Computed values

Calculations on Sc2TiN3 (P-3m1) with r2SCAN (remark: doubtful: two programs disagree under PBEsol) yield a ħω_p,c of 2.982 eV.
Calculations on Zr2AgSi (P4/mmm) (in the Zr2AgAl lattice) with r2SCAN (remark: doubtful) yield a ħω_p,c of 2.780 eV.
Calculations on BaLaAg2Sb2 (P-3m1) (on the lattice of BaLaPd2Sb2) with PBEsol (remark: doubtful: two programs disagree under PBEsol) yield a ħω_p,c of 0.613 eV and a ρλ product along [001] of 276.3 10⁻¹⁶ Ω m².
With PBEsol, we obtain for Sc2CuAl3 (P-6m2) (remark: doubtful) a ħω_p,c of 4.592 eV.
Calculations on Nb4Rh (R-3m) with PBEsol (remark: doubtful) yield a ħω_p,c of 5.506 eV.
With r2SCAN, we obtain for NbSiAs (P4/nmm) (remark: doubtful) a ħω_p,c of 1.912 eV and a ρλ product along [001] of 67.00 10⁻¹⁶ Ω m².
With PBEsol, we obtain for TiCuAl (P4/nmm) (remark: doubtful) a ħω_p,c of 3.596 eV.
With r2SCAN, we obtain for BaAgAl3 (I4mm) (remark: doubtful) a ħω_p,c of 4.282 eV.
Calculations on Hf2CTe (R-3m) with PBEsol (remark: doubtful) yield a ħω_p,c of 1.917 eV, a ρ × λ (directional average) of 23.09 10⁻¹⁶ Ω m² and a ρλ product along [001] of 54.42 10⁻¹⁶ Ω m².
With r2SCAN, we obtain for BaNiGe (P4/nmm) (remark: doubtful) a ħω_p,c of 1.886 eV.
With r2SCAN, we obtain for MoRu2Co (P4/mmm) (on the lattice of TaRu2Co) a ħω_p,c of 6.282 eV, a ρ × λ (directional average) of 7.484 10⁻¹⁶ Ω m², a ρλ perpendicular to the c-axis of 7.476 10⁻¹⁶ Ω m² and a ρλ product along [001] of 7.498 10⁻¹⁶ Ω m².
With r2SCAN, we obtain for Y2SnN2 (I4/mmm) (remark: doubtful) a ħω_p,c of 1.467 eV and a ρ × λ (directional average) of 25.94 10⁻¹⁶ Ω m².